First-principles data

rev-vdW-DF2 gives the reaction SiH2Cl2* → SiHCl2* + H* on Si-terminated C54-TiSi2(111) precovered with 3.9 (Cp) per nm² (periodic surface cell of 1.82 square nanometres) (remark: the layer has a lower arrangement that the search missed; the barrier may be too high, as the path starts above the reactants' lowest state; the surface itself rearranges; the layer rearranges into a higher form than its reference, and a lower one may exist; the saddle is mainly another motion than the bond's breaking) a length of the breaking Si-H bond in the transition state of 1.57 Å, an absolute value of the transition-state imaginary frequency, frozen slab of 44 cm^-1, a net Bader charge on the adsorbate in the activated complex of -0.21 e and a ZPVE correction to the forward barrier height of -0.03 eV.
r2SCAN+rVV10 gives the band of the skeletal bend at C bonded to Mo and O (mixed with the skeletal bend at Mo bonded to three Al and five C; the 2nd highest in wavenumber of 4 such; 4 modes per cell) at the reacting site after the step Mo(CO)6 → Mo(CO)5* + CO* on pristine Al(111) (slab model with a cell area of 1.1 nm²) (remark: the product may have lower forms) a contribution of the assigned motion to the band of 66 %.
DD-r2SCAN gives As on Si's site next to S on Si's site in diamond cubic Si (Fd-3m) (in its lowest form at each charge) a defect relaxation volume for q = 0 of 2.3 Å3, a formation energy sensitivity to equibiaxial tensile strain in the (001) plane for the defect with charge 0, ∂E_form/∂ε of -18 meV/%, a dE_f/dε for uniaxial stress ∥ [110] (ε > 0 in tension, q = 0, min. over orientations) of -51 meV/% and a highest slope of formation energy vs. tensile strain among defect orientations, uniaxial stress along [110], charge 0 of 34 meV/%.
detailed balance with unit sticking on RPBE//rev-vdW-DF2 gives Al(C2H5)Cl2* on Al-terminated NiAl(100) (remark: the same calculation in rev-vdW-DF2 missed its lab check on binding energies) a log10 k_des(200 °C) in s⁻¹ of 0.3, a log10 k_des(300 °C) in s⁻¹ of 3.2 and a log10 k_des(400 °C) in s⁻¹ of 5.3.
rev-vdW-DF2 predicts that the band of the antisymmetric N-C stretch of CH3 bonded to N (mixed with the rock of CH3 bonded to N; the lower in wavenumber of 2 such; one mode per cell) at the reacting site after the step O-H* + HfCp(NMe2)3 → O-Hf(C5H5)(NMe2)2* + HNMe2 on alpha-cristobalite SiO2 (101) surface carrying 4.9 × 10¹⁴ single silanols/cm² (slab model with a cell area of 1.6 nm²) (remark: not checked against measurements; the product may have lower forms) has an IR intensity per cell with the field normal to the surface of 0.9 km/mol.
r2SCAN + T-matrix and Boltzmann transport predicts that vanadium replacing Zn in zinc oxide (defect conc. 1E20/cm3, q = +1, 2 unpaired e⁻, excl. free-carrier scattering) (remark: this method missed its lab check on dopants that give free carriers; leaves out scattering by the defect's spin or reorientation) has a mean inverse phonon lifetime at 1.5 THz from the defect mass difference alone of 0.045 ns⁻¹, a mean inverse phonon lifetime at 2 THz from the defect mass difference alone of 0.16 ns⁻¹, a mean inverse phonon lifetime at 3 THz from the defect mass difference alone of 2.1 ns⁻¹ and a mean inverse phonon lifetime at 4 THz from the defect mass difference alone of 4.2 ns⁻¹.
r2SCAN meta-GGA gives a single Co impurity in phosphosilicate glass at 1 P : 8 Si (charge state 0, averaged over the lowest-energy site in each cell) (remark: this method missed its lab check; the glass is a bond-switching model) a d_NN of Co of 1.87 Å.
DFT-LDA predicts that 2D α-In2Se3-like GaInSe2Te with the bottom-to-top atomic sequence Se-Ga-Te-In-Se (polar form = the one with the fourfold metal at the bottom, this one polar too but AbBaC-stacked, with the cell kept at the polar form's) (remark: not checked against measurements; rough, as the gap is nearly or fully closed; the gap closes away from the polar form, so it's sensitive to the k-mesh) has an energy measured from that of the polar configuration of 1.08 meV per 5-atom cell.
RPBE on rescaled r2SCAN geometries predicts that the bound C–vacancy pair, with the vacancy on the N site, in TiAlN2 (I41/amd) (remark: not checked against measurements) has a log10 of the vacancy concentration per host atom required to trap 50% of the C at 100 °C of -80.4, a log10 of the vacancy concentration per host atom required to trap 50% of the C at 400 °C of -44.6 and a log10 of the vacancy concentration per host atom required to trap 50% of the C at 800 °C of -27.9.
r2SCAN meta-GGA gives an O atom (bonded to 2 In and 2 Zn; 3.95 Å from the defect) at an O vacancy (charge +2; the missing O was bonded to 3 In; nearest metals In at 2.1 Å, In at 2.3 Å, In at 2.4 Å, In at 3.0 Å and In at 3.2 Å) in amorphous phase of In-Ga-Zn-O with 5:1:6 cation stoichiometry (remark: not checked against measurements; a learned potential made the glass; without the cell's charged background, about 0.2 eV higher per unit of positive charge; with the core hole its sign may differ) an initial-state O 1s core-level binding energy shift relative to the O average in the defect-free film of 0.00 eV and an initial-state oxygen 1s core-electron binding energy minus that of the same atom without the defect of 0.27 eV.
RPBE//rev-vdW-DF2 gives CH2CH2OH adsorbed on Mo(110) precovered with 5.3 I per nm² (1.12 nm² cell) (remark: the same calculation in rev-vdW-DF2 missed its lab check on clean surfaces) an E_f [CH4(g)/H2O(g)/H2(g) reference] of 3.21 eV and a change in adsorption energy relative to the clean surface (positive = weaker binding) of 1.02 eV.
r2SCAN ΔSCF on r2SCAN+rVV10 geometries gives a C atom (in C4H12N2Sb; bonded to 3 H and N; one of 4 alike) of the adsorbed product of the step N-H* + Sb(NMe2)3 → N-Sb(NMe2)2* + HNMe2 on (0001) surface of β-Si3N4 with NH2 and NH coverages of 6.0 and 6.0 nm⁻² (adsorbate coverage of 0.67 per nm²) (remark: not checked against measurements; the product may have lower forms) an initial-state part of the C 1s shift (relative to C bonded to 3 H and N in gaseous Sb(NMe2)3) of -0.29 eV.
r2SCAN meta-GGA gives a Zn atom (bonded to 4 O; 3.86 Å from the defect) at an O vacancy (charge 0; the missing O was bonded to 1 Ga and 2 Zn; nearest metals Ga at 1.5 Å, Zn at 1.5 Å, Zn at 2.2 Å, Zn at 3.2 Å and Zn at 3.6 Å) in a-Ga-Zn-O (cation ratio Ga:Zn = 1:5) (remark: not checked against measurements; a learned potential made the glass; with the core hole its sign may differ) an initial-state Zn 1s core-level binding energy shift relative to the Zn average in the defect-free film of 0.26 eV and an initial-state zinc 1s core-electron binding energy minus that of the same atom without the defect of -0.10 eV.
r2SCAN meta-GGA predicts that O-deficient antipolar orthorhombic (Pbca) ZrO2 with 3.12% of the O sites vacant, uncompensated (constrained to polar-phase (111) (ε_biaxial = 0%), own most stable orientation, Zr32O62 per cell) (remark: not checked against measurements) has a film energy relative to the polar orthorhombic phase (Pca2_1) film of -11.8 meV per formula unit.
r2SCAN ΔSCF on r2SCAN+rVV10 geometries predicts that a C atom (bonded to 2 H and 2 C; one of 2 alike) of intact adsorbed BuNH2 on O(2×2)/Ru(0001) surface with hcp-site O at 1/4 ML coverage (adsorbate coverage of 0.99 per nm²) (remark: not checked against measurements) has an initial-state part of the C 1s shift (relative to C bonded to 2 H and 2 C in gaseous BuNH2, a mean over 2 such atoms, after adding the adsorbate-free surface's work function) of 1.03 eV.
r2SCAN meta-GGA predicts that rock-salt AlN co-doped with 16.7 at.% Be and 16.7 at.% Sn (cation basis) (stress-free, Al32Be8Sn8N48 SQS supercell, one configuration) (remark: the same calculation in r2SCAN+rVV10 missed its lab check) has a relative energy (wurtzite phase = 0) of 454.9 meV per formula unit.
HSE06 hybrid DFT predicts that the Mg interstitial in cristobalite-like germanium diselenide (I-42d) (remark: this charge state isn't settled) has a nearest-neighbor Mg-Se distance (charge state -2) of 2.56 Å.
r2SCAN+rVV10 on rev-vdW-DF2 geometries gives an ordered monolayer of the amine C18H39N (R-NH2 → RNH2*, R = octadecyl) on pristine (110) surface of rutile GeO2 (3.74 molecules/nm², 2 per cell) (remark: not checked against measurements; sensitive to the slab's thickness) a ΔE_rxn per molecule (vs uncoated surface + gas, negative if favourable) of -3.18 eV.
r2SCAN+rVV10 gives the reaction Al(acnac)3* → Al vacancy + Al(acnac)3(g) (acnac = 4-iminopent-2-en-2-olate) at a top Al atom (originally bonded to 6 F) on alpha-AlF3 (01-12), 6-fold coordinated site (in-plane supercell area: 1.92 nm2) (remark: not checked against measurements; a state may be metastable; crowded by its periodic images) an energy cost of releasing the etch product from the surface into the gas phase of 4.31 eV.
r2SCAN meta-GGA gives the defect pair formed by two off-centre N-on-Ni substitutionals in nickel monosilicide (Pnma) (MnP-type structure, 96-site supercell, pair separation 3.08 Å, lattice-site separation 3.34 Å, 1 common host neighbor, each N coordinated to 3 Si and 1 Ni) a relaxation volume change ΔV_rel on pairing of 1.7 Å3, a largest displacement among the host lattice atoms of 0.46 Å, a net Bader charge of nitrogen of -2.17 e, a closest N-Si contact of 1.80 Å and an off-center displacement of N of 1.04 Å.
r2SCAN meta-GGA predicts that Ir on N's site in TiN (Fm-3m) (remark: not checked against measurements) has an Ir impurity formation energy, referenced to bulk Ir and N2 of 7.84 eV.
HSE06 hybrid DFT gives the Ta interstitial in bixbyite scandium oxide a nearest-neighbor Ta-O distance (charge state -1) of 2.21 Å.
r2SCAN+rVV10 predicts that one H2 molecule in CaMgSi2O6 in the amorphous state (static structure, most stable location in one simulation box, center-to-nearest-atom distance in undisturbed glass: 2.4 Å, shortest contact: H···O 2.18 Å) (remark: a learned potential made the glass) has a total Bader charge of the molecule of -0.01 e, a bond length r of the molecule of 0.750 Å, a maximum host-atom displacement of 0.20 Å and a glass-network distortion energy ΔE_dist of 0.05 eV.
r2SCAN ΔSCF on r2SCAN+rVV10 geometries gives a C atom (bonded to O and Co, and to O of the surface) of intact adsorbed dicobalt hexacarbonyl tert-butylacetylene on bare α-Al2O3(0001) (coverage 0.73 per nm²) (remark: not checked against measurements; a bond of the surface opens; less sure, as electrons probably drifted into a level that the hole pulls down) a core-level C 1s binding-energy shift (relative to C bonded to O and Co in gaseous CCTBA, a mean over 6 such atoms) of 0.04 eV and a final-state (screening) part of the C 1s shift (relative to C bonded to O and Co in gaseous CCTBA, a mean over 6 such atoms) of -1.20 eV.
transition-state theory on PBEsol gives Ir_1 on Mg(0001) (remark: the same calculation in r2SCAN+rVV10 missed its lab check on barriers; the adatom is metastable, as it's lower once it enters or rearranges the surface; the prefactor is assumed, and may be tenfold off; only a scale, as the barrier is under 3 kT) an adatom-surface atom exchange rate per path at 25 °C of 4.6e+11 s⁻¹, an adatom-surface atom exchange rate per path at 100 °C of 9.7e+11 s⁻¹, an adatom-surface atom exchange rate per path at 250 °C of 2.5e+12 s⁻¹ and an adatom-surface atom exchange rate per path at 400 °C of 4.4e+12 s⁻¹.
r2SCAN meta-GGA predicts that a Ga atom (neighbours O at 1.86, 1.90 and 1.90 Å; H at 1.54 Å; nearest metal Ga at 3.16 Å; 1.54 Å from the defect) at an O vacancy with one H 2.3 Å away (charge -1; as H on metal; the missing O was bonded to 1 In and 2 Ga; the metals nearest to the vacant site are Ga at 1.5 Å, Zn at 1.6 Å, Zn at 2.3 Å, Ga at 2.5 Å and Ga at 3.0 Å) in InGaZnO4 in the amorphous state (remark: not checked against measurements; a learned potential made the glass; metals trap two of the electrons, and in HSE06 such forms are almost never as stable as charge +1; without the cell's charged background, about 0.2 eV higher per unit of positive charge; with the core hole its sign may differ) has an initial-state Ga 1s core-level binding energy shift relative to the Ga average in the defect-free film of 0.30 eV and an initial-state gallium 1s core-electron binding energy minus that of the same atom without the defect of 0.07 eV.
HSE06 on r2SCAN geometries (VASP) predicts that substitutional N on the C site at the (111) intrinsic stacking fault in carbon (Fd-3m) (net charge +1, measured from its energy on the bulk site) (remark: not checked against measurements) has an E_seg (hexagonal stacking, 0.3 Å from the fault midplane) of 0.027 eV, an E_seg (hexagonal stacking, 1.8 Å from the fault midplane) of 0.020 eV and an E_seg (cubic stacking, 3.9 Å from the fault midplane) of 0.008 eV.
r2SCAN meta-GGA gives the H interstitial at SiO2/polar Al0.25Ga0.75N interfaces (0.0 Å into the amorphous SiO2 from interface 2, the N face, (000-1), of Al0.25Ga0.75N against SiO2, bonded to 1 O at charge +1, bonded to 1 N at charge -1) (remark: one site in one model; the H stays a proton, with its electrons on the stack's own atoms; its depth differs with its charge; the same calculation in HSE06 missed its lab check) a U_eff (q = 0) of -0.03 eV.
r2SCAN meta-GGA gives substitutionally Ce-doped MgZnO2 (Pmc21, 12.5% of Mg sites, 2.6×10²¹ cm⁻³) (ordered alloy supercell, periodic charge-neutral doping, pristine r2SCAN lattice constants, SOC not included) (remark: not checked against measurements) a mean energy of the lowest majority-spin Ce f level in the conduction band (above the valence band edge) of 3.83 eV, a bottom of the lowest majority-spin Ce f level in the conduction band (above the valence band edge) of 3.66 eV, a top of the lowest majority-spin Ce f level in the conduction band (above the valence band edge) of 4.46 eV, a filling of the lowest majority-spin Ce f level in the conduction band of 79 % and a share on Ce of the lowest majority-spin Ce f level in the conduction band of 87 %.
r2SCAN-D4//ωB97X-D3(BJ) gives gaseous V(vinyl)Cl3 (name: trichloro(vinyl)vanadium) (remark: not checked against measurements; this method's vertical and adiabatic electronic energies are in an impossible order, so at least one is poor) a vertical ionization potential of 8.34 eV and an adiabatic ionization potential with rearrangement of the cation of 8.75 eV.
HSE06 hybrid DFT predicts that N_O with added F near the a-SiO2/a-InGaZnO4 interface (1.3 angstroms inside the InGaZnO4 (amorphous) from interface 1) (remark: one site in one model; the glass itself may hold the carrier; includes a wider rearrangement of the stack; an unsure charge correction; its depth differs with its charge; this method missed its lab check) has a +6/+4 trap level above the valence band edge of amorphous InGaZnO4 of 0.99 eV, a +4/+2 trap level above the valence band edge of amorphous InGaZnO4 of 2.03 eV, a +2/-1 trap level above the valence band edge of amorphous InGaZnO4 of 2.58 eV and a +2/-2 trap level above the valence band edge of amorphous InGaZnO4 of 2.55 eV.
HSE06 ΔSCF predicts that an O atom (bonded to 3 Al at 1.71 to 1.84 Å; 2.3 Å from the defect's centre; 2.8 Å into the amorphous Al2O3 from the interface) at an O vacancy (charge +2; 2.6 Å into the amorphous Al2O3 from the interface) in a stack of amorphous Al2O3 on amorphous SiO2 (remark: atoms' shifts narrowly missed their lab check; one small model of the interface; not converged with the cell's size) has an O 1s BE shift (reference: mean peak position inside the amorphous Al2O3, defect absent) of 2.96 eV.